gaseous Al(NCO), name: (isocyanato)aluminium
functional: ωB97M-V//ωB97X-D3(BJ)
remark: not checked against measurements; more diffuse functions might bind the anion more
adiabatic electron affinity (EA_a): 0.10 eV
E(neutral) − E(anion) at the anion's equilibrium geometry: 0.17 eV

clean W(110) surface, reaction Mo(C6H6)2 → Mo(C6H6)* + C6H6* at a full inhibitor layer of acetic acid (bound by AcOH → C2H3O2* + ½ H2; 7.4 per nm²), less one molecule per cell,, 1.48 nm² supercell, gas pressure 10 Pa
functional: transition-state theory on optB88-vdW//r2SCAN+rVV10
remark: not checked against measurements; a lower path may exist; a structure isn't fully relaxed; a surface atom is drawn up, over an unknown barrier; from a constrained structure, not a true saddle; the final products' energy is unknown; the inhibitors move aside, over an unknown barrier; with estimated vibrations
lg(r_net / s⁻¹) per site, competing pathways excluded, T = 150 °C: -93.5
lg(r_net / s⁻¹) per site, competing pathways excluded, T = 250 °C: -76.0
lg(r_net / s⁻¹) per site, competing pathways excluded, T = 350 °C: -64.0

the reaction AlHCl* → AlCl* + H* on Al/Ni-terminated NiAl(110)
functional: harmonic transition-state theory on r2SCAN+rVV10//rev-vdW-DF2
remark: the same calculation in rev-vdW-DF2 missed its lab check on barriers
log10 of the forward rate coefficient in s⁻¹ at 200 °C: 12.8
log10 of the forward rate coefficient in s⁻¹ at 300 °C: 12.9
log10 of the forward rate coefficient in s⁻¹ at 400 °C: 12.9
log10 of the backward rate constant in site⁻¹ s⁻¹ at 300 °C and unit coverages: 11.0

amorphous InGaZnO4, In atom (bonded to 4 O; to 5 O without the defect; 2.82 Å from the defect) at an O vacancy holding two H (charge +2; as one H on metal and a hydroxyl; the missing O was bonded to 2 In, 1 Ga and 1 Zn; nearest metals In at 2.0 Å, Zn at 2.1 Å, Ga at 2.3 Å, In at 2.8 Å and Zn at 3.2 Å)
functional: r2SCAN
remark: not checked against measurements; a learned potential made the glass; without the cell's charged background, about 0.2 eV higher per unit of positive charge; with the core hole its sign may differ
In 1s binding energy shift without final-state effects, relative to the In average in the defect-free film: 0.01 eV
In 1s binding energy shift without final-state effects, relative to the same atom in the absence of the defect: 0.42 eV

cyclo[CCCH2CH2CHCHCHCH2]* + O* → cyclo[CCCH2CH2CCHCHCH2]* + OH* on Rh(211)
functional: optB88-vdW//rev-vdW-DF2
remark: the same calculation in rev-vdW-DF2 missed its lab check
activation energy E_a (reference: reactants adsorbed separately): 1.80 eV

a shorted capacitor of tetragonal (P4mm) PbTiO3 (001) between Pt(001) electrodes, 17 cation planes thick, ending in TiO2, fcc Pt strained to fit the film, abrupt single-domain model, with Hf in place of all the outermost cations at its top interface, polarized toward the top interface
functional: TASK on r2SCAN+rVV10 geometries
remark: not checked against measurements
electric field in the film perpendicular to the interfaces (positive in the polarisation direction): 1.7 MV/cm

N_O in amorphous In-Ga-Zn-O (In:Ga:Zn = 2:1:3), O site with Zn–O = 1.89 Å and In–O = 2.05, 2.12 Å before defect formation
functional: HISS
remark: a learned potential made the glass; not checked against measurements, and a related check on crystals missed; one site in one model
incorporation energy of ½N2 into the O vacancy (initial charge 0, final charge -1, Fermi energy at the CBM, negative if exothermic): 0.86 eV
incorporation energy of ½N2 into the O vacancy (initial charge +2, final charge -1, Fermi energy at the CBM, negative if exothermic): 0.64 eV

antipolar orthorhombic (Pbca) HfO2 with Ce on 12.5% of the cation sites, with the dopants clustered on neighbouring sites, stress-free, Hf28Ce4O64 cell
functional: HSE06 on r2SCAN+rVV10 geometries
remark: not checked against measurements
relative energy with respect to the ferroelectric Pca2_1 phase: -6.5 meV per formula unit

Si at the Mo/SiO2 coincidence phase boundary, (110) plane of Mo against the O-terminated (0001) plane of α-quartz SiO2, one solute per 1.19 nm² of interface, lattice-matched at 17:6 surface cells with a 4.7° twist, mismatch strain of -0.9% and -4.3% taken up by SiO2
functional: RPBE
remark: not checked against measurements; an idealized interface, with no sites tried inside the SiO2; the partner has distorted
segregation energy at the most stable site, relative to a substitutional site in bulk Mo (negative = favorable segregation): -0.71 eV

Zn+Ti co-substituted rocksalt AlN (cation-site fractions: 8.33% Zn, 8.33% Ti), σ = 0, single SQS configuration, Al40Zn4Ti4N48
functional: LDA
remark: the same calculation in HSE06 missed its lab check
calculated bandgap (counting any defect levels): 1.19 eV

gaseous AlBr2(C2H4), name: dibromo(ethylene)aluminium
functional: ωB97M-V//ωB97X-D3(BJ)
remark: not checked against measurements
adiabatic electron affinity (EA_a): 2.22 eV

β-Si3N4(0001) with 6.0 NH2 and 6.0 NH per nm², surface Si atom (bonded to 3 N, and to O of the adsorbate; 1.4 Å below the adsorbate-free surface's top heavy atom) beside reacted atomic O (turned into H2NO (with NH2 from the slab, on Si)), coverage 0.67 per nm²
functional: r2SCAN on r2SCAN+rVV10 geometries
remark: other products may be lower
Bader charge on Si in the ground state: 3.11 e
QTAIM charge of Si in the presence of the core hole, including the hole's charge: 3.14 e

step in which adsorbed CH2CHCH(CH2)O and adsorbed O react to give adsorbed CH2CH(O)CHCH and adsorbed OH on Ir(111)
functional: harmonic transition-state theory on r2SCAN+rVV10//rev-vdW-DF2
remark: the same calculation in rev-vdW-DF2 missed its lab check on barriers
log10 of the forward rate coefficient in s⁻¹ per surface site at 200 °C, for unit coverages of the reactants: -1.1
log10 of the forward rate coefficient in s⁻¹ per surface site at 300 °C, for unit coverages of the reactants: 1.4
log10 of the forward rate coefficient in s⁻¹ per surface site at 400 °C, for unit coverages of the reactants: 3.2
log10 of the backward rate constant in site⁻¹ s⁻¹ at 300 °C and unit coverages: 2.8

Ca and Ge co-doped wurtzite GaN (8.33% and 8.33% of cation sites, respectively), cell and ions relaxed to zero stress, one Ga40Ca4Ge4N48 SQS cell, single ferroelectric domain
functional: HSE06
remark: not checked against measurements
elastic constant C11: 321 GPa
elastic constant C12: 124 GPa
elastic constant C13: 101 GPa
elastic constant C33: 336 GPa
elastic constant C44: 86 GPa

amorphous HfO2 surface with an OH density of 6.7 nm⁻², reaction OH* + PhPO3H2 → C6H6O3P* + H2O (with further changes of bonds; PhPO3H2 = phenylphosphonic acid), 1.19 nm² surface unit cell
functional: rev-vdW-DF2//r2SCAN+rVV10
remark: r2SCAN+rVV10 missed its lab check on barriers; one patch of a glass that a learned potential made
activation barrier from the adsorbed state: 0.08 eV
apparent barrier (transition state vs. separated reactants): -1.78 eV

substrate-free Hf0.5Zr0.5O2 film with a thickness of 8 cation layers, cut parallel to the (110) plane of the polar Pca21 crystal, c-axis polarization, alternating hafnium and zirconium planes, H2O uptake of 3 per 37 Å² per side
functional: LDA on r2SCAN+rVV10 geometries
remark: not checked against measurements; sensitive to the arrangement of H
vacuum-level difference ΔE_vac between the two sides (absolute value): 0.01 eV